Computed values

With DFT-r2SCAN, we obtain for RbSn2As3O12 (R-3) (on the lattice of RbSn2P3O12) a mean NN distance of 1.782 Å and a mean bond length between the As site and its 4 nearest neighbours of 1.682 Å.
Calculations on AlGa$_{2}$InP$_{4}$ (Cm, no. 8) (+1.5% shear strain between [010] and [001]) with DFT-PBEsol yield a mean NN distance of 2.376 Å, a shortest bond length from Al to its first coordination sphere of 2.340 Å and a maximum distance from Al to its first-shell neighbors of 2.411 Å.
Calculations on Al$_{3}$P$_{2}$As (P3m1, no. 156) (+2.25% biaxial strain in the (10-10) plane, other dimensions held) with DFT-PBEsol yield a mean NN distance of 2.416 Å, a shortest bond length from P to its first coordination sphere of 2.408 Å and a maximum distance from P to its first-shell neighbors of 2.427 Å.
With DFT-PBE, we obtain for Ge2N2O (Cmc21) (+3% biaxial strain in the (001) plane, other dimensions held) a mean NN distance of 1.828 Å, a shortest bond length from Ge to its first coordination sphere of 1.808 Å and a maximum distance from Ge to its first-shell neighbors of 1.881 Å.